At the r²SCAN+rVV10 level, the reaction HfCp2Cl2 → Hf(C5H5)2Cl* + Cl* (HfCp2Cl2 = dichlorobis(cyclopentadienyl)hafnium) at a full inhibitor layer of acetic acid (bound by AcOH → C2H3O2* + ½ H2; 6.7 per nm²), less one molecule per cell, on clean Cu(111) surface (surface cell area 1.48 nm²) (remark: not checked against measurements; a product has no bond to the surface, and might desorb; the inhibitors move aside, over an unknown barrier) shows a ΔEr for forming the adsorbed products from the non-interacting reactants of 0.52 eV.
According to DFT-LDA, rutile TiO2 codoped with 1 Pb_Ti and 2 F_O per 8 f.u. (clamped single-domain crystal at 0 K, lowest-energy atomic arrangement found, optimized at zero stress, space group Imm2, referred to ideal rutile axes a ≤ b) (remark: the same calculation in r2SCAN+rVV10 missed its lab check; undoped rutile TiO2 comes out much too soft) has a b-axis relative permittivity between −1 and +1 MV/cm of 31.6, an induced dipole moment per unit volume along b at 1 MV/cm (dielectrically stiffer sense) of 2.70 μC/cm², a charged energy density for a b-axis field of 1 MV/cm with the dielectrically stiffer polarity of 1.35 J/cm³, a P(1 MV/cm) − P(0) along the softer sense of b of 2.72 μC/cm² and an energy stored per unit volume in a 1 MV/cm field along the softer of the ±b directions of 1.36 J/cm³.
According to r²SCAN+rVV10 in VASP, PH3 on GaN(0001), top Ga atoms three-quarters NH2-terminated and one-quarter NH3-terminated (undissociated, 0.95 molecules/nm²) (remark: not checked against measurements; the slab has an unscreened polarization field) has an adsorption energy (negative if bound) of -0.23 eV.
According to DFT (PBEsol), rutile-structured TiO2 with Ti-site Si substitution (4 in 8 f.u.) (single SQS, zero stress, space group Cm, ideal rutile axes with a ≤ b) (remark: not checked against measurements; undoped rutile TiO2 comes out much too soft; includes local shifts around the defects) has an average polar displacement of Ti along a of 0.055 Å, a b component of the average Ti polar displacement of 0.055 Å and an avg. Ti polar shift ∥ c of 0.001 Å.
At the rev-vdW-DF2 level, solid AlCl3 (layered structure, space group C2/m, 2 formula units per primitive cell) shows a mass density of 2.490 g/cm³, a unique-axis length of 10.289 Å and a lowest optical phonon frequency at Γ of 113 cm-1.
At the LAK ΔSCF on r²SCAN geometries level, an O atom (neighbours Ga at 1.86 Å (which has 4 O), Ga at 1.90 Å (4 O), In at 2.18 Å (5 O); 2.46 Å from the defect) at an O vacancy (charge 0; the missing O was bonded to 3 In; nearest metals In at 1.6 Å, In at 2.0 Å, In at 2.2 Å, Ga at 3.0 Å and Zn at 3.2 Å) in amorphous mixed oxide of indium, gallium and zinc in the atomic proportions 4:2:3 (remark: not checked against measurements; a learned potential made the glass) shows an oxygen 1s core-level binding energy minus its mean value in the film without defects of 0.36 eV.
According to DFT-LDA, anatase TiO2 with 1 Sc for Ti and 1 Cl for O in 8 formula units (lowest arrangement found, stress-free) (remark: the same calculation in r2SCAN+rVV10 missed its lab check; these methods wrongly put other TiO2 phases below rutile) has an energy relative to rutile of 42.4 meV per formula unit.
According to PBEsol ΔSCF on r²SCAN+rVV10 geometries, a C atom (bonded to 3 H and C; one of 3 alike) of intact adsorbed GaEt3 on hydroxylated monoclinic HfO2(-111), with 2.3 terminal OH and 2.3 bridging OH per nm² (coverage 0.76 per nm²) (remark: not checked against measurements) has a C 1s CLS (zero at C attached to 3 H and C in gas-phase Et3Ga) of -0.92 eV.
According to r²SCAN+rVV10, the reaction Hf(OtBu)4 → C16H35HfO4* + H* (by C-H scission; Hf(OtBu)4 = tetrakis(tert-butoxo)hafnium) at a full inhibitor layer of pyridine (bound by pyridine → C5H4N* + ½ H2; 4.7 per nm²), less one molecule per cell, on clean W(110) surface (surface cell area 1.48 nm²) (remark: the inhibitors move aside, over an unknown barrier) has a reacting C···H separation at the transition state of 1.61 Å, a reacting H···W separation at the transition state of 1.84 Å and a reacting C···W separation at the transition state of 2.42 Å.
According to rev-vdW-DF2//r²SCAN+rVV10, the reaction MoO2Cl2 → MoO2Cl* + Cl* at a full inhibitor layer of acetylacetone (enol) (bound by Hacac → C5H7O2* + ½ H2; 2.7 per nm²) on bare Co(0001) (1.47 nm² cell) (remark: not checked against measurements; the top may be a constrained point on the way into the layer) has an ETS − E(separated reactants) of 0.04 eV.
According to r²SCAN+rVV10, the band of the rock of CH3 bonded to C (mixed with the wag of CH2 bonded to C and Si; C-C stretch of CH2 bonded to C and Si; the higher in wavenumber of 2 such; one mode per cell) at the reacting site after the step O-H* + Si(nPr)Cl3 → O-Si(nPr)Cl2* + HCl on α-cristobalite SiO2(101) surface with 4.9 single silanol groups per nm² (1.6 nm² surface cell) (remark: such values missed their lab check in r2SCAN+rVV10; the product may have lower forms) has a harmonic vibrational frequency of 1077 cm-1.
At the HSE06-D3//r²SCAN+rVV10 level, EtSH adsorbed on bare wurtzite ZnO(10-10) (undissociated, 0.75 molecules/nm²) (remark: not checked against measurements; at best metastable, as a reacted form is lower in r2SCAN+rVV10) shows an adsorption energy (negative if bound) of -1.21 eV.
At the ωB97M-V/SMD//B3LYP-D4 level, the first transition state in the aqueous cleavage of the Si-O bond of Si(CH3)3-OSi(OH)3 (a cluster model of a silylated oxide or low-k film) by OH⁻ (3 further explicit waters, etchant at 1 mol/L, associative path; at this point: Si-O forms) shows a Si–O(leaving group) Wiberg bond index of 0.57, an intrinsic atomic orbital (IAO) charge on the Si center of 1.52 e, an IAO partial charge of the leaving oxygen atom of -1.03 e and a Wiberg index of the developing Si···O bond of 0.18.
At the optB88-vdW//r²SCAN+rVV10 level, the reaction SiMe3(NMe2) → C5H14NSi* + H* (by C-H scission; SiMe3(NMe2) = (dimethylamino)trimethylsilane) on bare WC(0001), ending in W (0.88 nm² cell) (remark: not checked against measurements) shows a ΔE, separated reactants → adsorbed products, annealed surface of -2.63 eV.
At the r²SCAN ΔSCF on r²SCAN+rVV10 geometries level, a surface Ti atom (bonded to 7 Si, and to O of the adsorbate; 0.1 Å above the adsorbate-free surface's top heavy atom) beside intact adsorbed AlMe2(OiPr) on clean C54-TiSi2(001) (adsorbed at an areal density of 0.64/nm²) (remark: its lab check passed, but had no case like this; the thin slab distorts; the surface is metastable, as it has a lower form; a bond of the surface opens) shows a Ti 2p3/2 chemical shift referenced to the substrate's own Ti 2p3/2 line of 0.82 eV, a Ti 2p3/2 core-level shift excluding final-state screening, relative to the same line of the substrate of 1.16 eV and a Ti 2p3/2 XPS shift due to final-state effects, measured from the substrate's own peak of -0.34 eV.
According to rev-vdW-DF2, Rh(PF3)2 adsorbate on Si-terminated RhSi(011) with the MnP structure (lattice axes b < a < c) has a shortest adsorbate-to-substrate Rh–Si bond distance of 2.32 Å, a nearest-neighbour distance from adsorbate Rh to surface Rh of 2.78 Å, a largest Rh-P bond length inside the adsorbate of 2.20 Å and a fluorine–phosphorus bond length in the adsorbate of 1.58 Å.
At the scalar-relativistic r²SCAN level, an isolated system of one neutral chlorine atom and one neutral cadmium atom (best candidate found for the electronic ground state) shows an energy of the highest occupied orbital at an internuclear distance of 1.3 Å of -4.11 eV, an energy of the highest occupied orbital at an internuclear distance of 1.4 Å of -4.31 eV, an energy of the highest occupied orbital at an internuclear distance of 1.5 Å of -4.51 eV, an energy of the highest occupied orbital at an internuclear distance of 1.6 Å of -4.70 eV, an energy of the highest occupied orbital at an internuclear distance of 1.8 Å of -5.06 eV and an energy of the highest occupied orbital at an internuclear distance of 2 Å of -5.40 eV.
According to r²SCAN + T-matrix and Boltzmann transport, Sc on Mg's site in MgO in Fm-3m (charge +1, no free-carrier scattering, 1e20 defects/cm³, 300 K, relaxation-time approximation) (remark: this method missed its lab check on dopants that give free carriers; the defect's scattering is probably a little low) has a phonon frequency at 50% thermal conductivity accumulation of 6.2 THz and a phonon mean free path at 50% cumulative thermal conductivity of 38 nm.
At the r²SCAN+rVV10 level, a surface Ir atom (bonded to H and 9 Ir; 1.2 Å below the adsorbate-free surface's top heavy atom; one of 3 alike) beside intact adsorbed AlEt3 on Ir(111), with a quarter layer of O in fcc hollows (2×2) (coverage 0.98 per nm²) (remark: at best metastable, as a reacted form is lower) shows a bonded Ir–H distance of 1.93 Å, a shortest Ir–Ir bond of 2.70 Å and a longest Ir–Ir bond length of 2.73 Å.
At the r²SCAN + Landauer transport level, the Σ53 (6-41)[11-2] symmetric tilt grain boundary in bcc Ta (remark: this method missed its lab check; may depend on the cell's size) shows a specific resistance (resistance × area) of 1.11 fΩ m², an average probability of electron reflection of 65.8 % and a Landauer conductance per unit area of 0.5903 ×10¹⁵ S/m².
At the ωB97M-V//ωB97X-D3(BJ) level, the SiCl3 + CF3⁺ product channel in the gas-phase dissociation of Si(CF3)Cl3⁺ (remark: not checked against measurements) shows a D(0 K) of 1.79 eV.
At the HSE06 on r²SCAN+rVV10 geometries level, Ge-substituted ZrO2 (monoclinic, P21/c) with a Ge cation fraction of 6.25% (in-plane lattice fixed to the polar phase's (111) plane at +3% biaxial strain, most stable orientation of this phase, one Zr30Ge2O64 special quasirandom structure) (remark: not checked against measurements) shows a calculated E_gap (counting any defect levels) of 5.04 eV.
According to r²SCAN+rVV10, isolated cobalt atom on a free-standing hexagonal BN monolayer with a divacancy (remark: this method missed its lab check) has a depth of the deepest binding site below the free-atom energy (positive if bound) of 7.65 eV, a transition-state energy relative to the isolated atom, for passage through the sheet of -7.49 eV, a most favourable site energy per Co atom relative to bulk Co of -2.75 eV, an energy of the penetration transition state referenced to bulk Co of -2.59 eV, an energy of the lowest-energy site referenced to the adatom on the pristine sheet of -6.89 eV and an energy relative to an adatom on the pristine sheet at the transition state for passing through of -6.73 eV.
According to DD-PBE0, O-site N in amorphous In-Ga mixed oxide ([In]:[Ga] = 1:1) (relative to half a molecule each of N2 and O2, electron chemical potential at the CBM, O site with original nearest neighbours Ga at 1.82, 2.01 Å and In at 2.16, 2.20 Å) (remark: a learned potential made the glass; not checked against measurements, and a related check on crystals missed; one site in one model; includes a lasting rearrangement of the glass) has a defect formation energy, q = -1 of 3.73 eV.
At the rev-vdW-DF2 level, dissociation of adsorbed Rh(CF3C(O)CC(CF3)O) into Rh* and CF3C(O)CC(CF3)O* on Rh(111) (remark: this method missed its lab check) shows a forward barrier Ea,fwd, referenced to the adsorbed reactant of 0.51 eV.
At the r²SCAN with half a core hole level, an O atom (of a hydroxyl; neighbours Ga at 1.90 Å (which has 4 O), In at 2.29 Å (5 O); H at 0.985 Å; 0.98 Å from the defect) at interstitial H (charge +1; as a hydroxyl; nearest metals Ga at 2.4 Å, Zn at 2.5 Å, In at 2.7 Å, Ga at 2.8 Å and In at 3.1 Å) in amorphous InGaZnO4 (remark: such values missed their lab check; a learned potential made the glass) shows an O K-edge absorption onset shift relative to the same atom without the defect of 1.98 eV and an O K-edge absorption centroid shift relative to the same atom without the defect of 1.34 eV.
At the RPBE//rev-vdW-DF2 level, Ir(CH2CCH2) adsorbed on Si-terminated IrSi(011) (axes b < a < c) (remark: the same calculation in rev-vdW-DF2 missed its lab check) shows a formation energy (reference species: Ir(s), CH4(g), H2(g)) of 4.36 eV.
According to r2SCAN meta-GGA, a Zn atom (bonded to 4 O; 3.97 Å from the defect) at interstitial H (charge -1; as H on metal; nearest metals Zn at 1.6 Å, In at 1.8 Å, In at 3.0 Å, Ga at 3.2 Å and In at 3.2 Å) in amorphous mixed oxide of indium, gallium and zinc in the atomic proportions 4:1:1 (remark: such values missed their lab check; a learned potential made the glass; usually not the lowest form at this charge) has a ⁶⁷Zn NQCC (C_Q) of -15.8 MHz and a quadrupolar asymmetry parameter ηQ of 0.64.
At the r²SCAN+rVV10//rev-vdW-DF2 level, the reaction CH2NH2* → CH2* + NH2* on Si-terminated tetragonal WSi2(112) (remark: the same calculation in rev-vdW-DF2 missed its lab check) shows a forward barrier Ea,fwd, referenced to the adsorbed reactant of 1.01 eV.
According to r²SCAN+rVV10, Hf0.5Zr0.5O2 in the tetragonal P42/nmc phase with 6.25% titanium substitution on the cation sublattice (in-plane lattice fixed to the polar phase's (111) plane at 0% biaxial strain, most stable orientation of this phase, one Hf15Zr15Ti2O64 special quasirandom structure) (remark: not checked against measurements) has a smallest of the three pseudocubic lattice parameters of 5.068 Å, an intermediate edge length of the pseudocubic cell of 5.073 Å and a longest pseudocubic lattice constant of 5.202 Å.
According to r²SCAN + spin-orbit coupling + Boltzmann transport with a constant mean free path, Cu2As in P4/nmm (r2SCAN structure) (remark: the same calculation in r2SCAN missed its lab check) has a 295 K ordinary Hall coeff. (low field, B along a, − for electrons, + for holes) of 0.393 ×10⁻¹⁰ m³/C, an ordinary weak-field Hall coefficient at 295 K with the field along the c axis (negative for electron-like carriers) of 1.72 ×10⁻¹⁰ m³/C and an ordinary RH at 295 K (low-field limit, directional average, negative if electron-like) of 0.835 ×10⁻¹⁰ m³/C.
At the r2SCAN meta-GGA level, Li on Si's site in Si2ON2 in Cmc21 shows a shortest Li–O bond length, q = +3 of 1.79 Å, a Li dopant offset from the lattice site at q = +3 of 2.57 Å, a shortest Li–O bond length, q = +1 of 1.83 Å, a Li dopant offset from the lattice site at q = +1 of 3.00 Å, a shortest Li–O bond length, q = 0 of 1.73 Å and a Li dopant offset from the lattice site at q = 0 of 0.11 Å.